DFT results

Crystal & Space group & System & Functional & Remark & Result \\
\hline
initially clean Cu(111) after adsorption of 18.2 H atoms per nm² & - & surface unit cell of 0.66 nm² & RPBE//r2SCAN+rVV10 & r2SCAN+rVV10 missed its lab check on level shifts & WF 4.62 eV; modification-induced work function change, ΔΦ -0.04 eV \\
MoSi$_2$ & I4/mmm & substitutional O (O_Mo) in the off-centre configuration & LAK + defect scattering theory & not checked against measurements; only the initial slope, as a whole at.% may add far less & isotropic average of the dilute-limit defect resistivity per at.% 84.6 μΩ cm per at.% \\